Simulation summary

NaBaNb2O6 (P4/mmm), Sr substituting for Ba, 16.7% Sr | optB88-vdW | density of electronic states g(E) within roughly 0.4 eV on either side of the Fermi level 0.167 states/eV per atom
Sc₂FeAu (#123) | LDA | density of electronic states g(E) within roughly 0.4 eV on either side of the Fermi level 0.670 states/eV per atom